DFT results

We ran HSE06 ΔSCF on r2SCAN+rVV10 geometries on a Mo atom (bonded to 2 O and 2 Cl, and to F of the surface) of intact adsorbed MoO2Cl2 on AlN (0001) face with adsorbed fluorine (F/top-layer Al atomic ratio = 0.75) (coverage 1.00 per nm²) (remark: not checked against measurements; the slab has an unscreened polarization field; a bond of the surface opens; less sure, as electrons probably drifted into a level that the hole pulls down; less sure for a transition metal in a compound) and found that its Mo 3d5/2 core-level shift relative to Mo bonded to 2 O and 2 Cl in gas-phase MoO2Cl2 is 0.46 eV.

We ran r2SCAN ΔSCF on r2SCAN+rVV10 geometries on a Mo atom (in C5MoO5; bonded to 5 C, and to N and Si of the surface) of reacted Mo(CO)6 (split into C5MoO5 (on N and Si) and CO (on N and Si)) on bare β-Si3N4 (0001) surface (coverage 0.67 per nm²) (remark: not checked against measurements; the surface is metastable, as it has a lower form; other products may be lower; less sure for a transition metal in a compound) and found that its Mo 3d5/2 binding energy shift referenced to Mo bonded to 6 C in gaseous molybdenum hexacarbonyl is -0.87 eV, its initial-state part of the Mo 3d5/2 shift (relative to Mo bonded to 6 C in gaseous hexacarbonylmolybdenum) is 0.48 eV and its final-state (screening) part of the Mo 3d5/2 shift (relative to Mo bonded to 6 C in gaseous hexacarbonylmolybdenum) is -1.35 eV.